DFT results

At the transition-state theory on rev-vdW-DF2//r2SCAN+rVV10 level, the reaction MoCl5 → MoCl4* + Cl* at a full inhibitor layer of butyl(dimethylamino)dimethylsilane (bound by SiMe2(nBu)(NMe2) → SiC8H20N* + ½ H2; 2.0 per nm²), less one molecule per cell, on bare W(110) (1.48 nm² cell, gas at 10 Pa) (remark: not checked against measurements; from a constrained structure, not a true saddle; other bonds change too; with estimated vibrations) shows a log10 of the reverse rate constant in s⁻¹ at 400 °C of 8.4.